Simulation summary

1. Al4NP2As (Pmm2), +0.5% uniaxial strain along [001]: PBEsol lowest optical phonon at the zone centre (negative if imaginary) 87.95 cm⁻¹
2. AgPd2Sc3 (P4/mmm): HSE06 lowest optical phonon at the zone centre (negative if imaginary) 73.00 cm⁻¹
3. In3Rh2 (P-3m1), -0.8% uniaxial strain along [0001]: PET-OMat-S (machine-learned potential) lowest optical phonon at the zone centre (negative if imaginary) 100.8 cm⁻¹
4. LiO (P42/mnm), -1.6% uniaxial strain along [100]: r2SCAN lowest optical phonon at the zone centre (negative if imaginary) 124.9 cm⁻¹
5. In2Te5 (I4/m), -3% biaxial strain in the (001) plane: HSE12s lowest optical phonon at the zone centre (negative if imaginary) 45.31 cm⁻¹
6. HfW2C2 (Immm), on the lattice of TiW2C2: PBEsol lowest optical phonon at the zone centre (negative if imaginary) 157.9 cm⁻¹
7. SnS2 (Pnnm): optB88-vdW lowest optical phonon at the zone centre (negative if imaginary) -96.38 cm⁻¹
8. Hg4CdSSe4 (Imm2): r2SCAN lowest optical phonon at the zone centre (negative if imaginary) 14.00 cm⁻¹
9. GaLiNiCa (R3m), on the lattice of SrNiLiGa: PBEsol lowest optical phonon at the zone centre (negative if imaginary) 113.6 cm⁻¹
10. Ge2Si7C (R3m): r2SCAN lowest optical phonon at the zone centre (negative if imaginary) 66.39 cm⁻¹
11. Cu3Ni2 (C2/m): PBEsol lowest optical phonon at the zone centre (negative if imaginary) 88.22 cm⁻¹
12. PdLaGe2Si (I4mm), +2% biaxial strain in the (100) plane: HSE06 lowest optical phonon at the zone centre (negative if imaginary) 86.86 cm⁻¹
13. SnZrTiWS8 (P-1): GFN1-xTB (tight binding) lowest optical phonon at the zone centre (negative if imaginary) -77.20 cm⁻¹
14. Pb2SnSTe2 (P3m1): r2SCAN lowest optical phonon at the zone centre (negative if imaginary) 14.83 cm⁻¹
15. Ac2CaO4 (I4/mmm): r2SCAN lowest optical phonon at the zone centre (negative if imaginary) -115.6 cm⁻¹
16. CdPt2Ba (R-3m): HSE06 lowest optical phonon at the zone centre (negative if imaginary) 45.66 cm⁻¹
17. Al3N2P (P3m1), +3% shear strain between [0001] and [11-20]: SevenNet-0 (machine-learned potential) lowest optical phonon at the zone centre (negative if imaginary) 57.30 cm⁻¹
18. MoAs (P63/mmc): HSE06 lowest optical phonon at the zone centre (negative if imaginary) 105.1 cm⁻¹
19. PdNb2 (Fmmm): PET-MAD-S 1.6 (machine-learned potential) lowest optical phonon at the zone centre (negative if imaginary) 76.05 cm⁻¹
20. RhAg3Zn4 (P4/mmm): PBEsol lowest optical phonon at the zone centre (negative if imaginary) 63.38 cm⁻¹
21. Fe4LaCa3C4 (I4mm), -0.5% biaxial strain in the (100) plane: SevenNet-0 (machine-learned potential) lowest optical phonon at the zone centre (negative if imaginary) 64.11 cm⁻¹
22. ZnHg2MgTe4 (P3m1), +1.12% shear strain between [11-20] and [0001]: PET-OMat-S (machine-learned potential) lowest optical phonon at the zone centre (negative if imaginary) 19.44 cm⁻¹
23. Al2Cd (Fm-3m): r2SCAN lowest optical phonon at the zone centre (negative if imaginary) 195.7 cm⁻¹
24. Na2Li2CaP2 (R-3m), -0.8% uniaxial strain along [1-100]: PBEsol lowest optical phonon at the zone centre (negative if imaginary) 133.6 cm⁻¹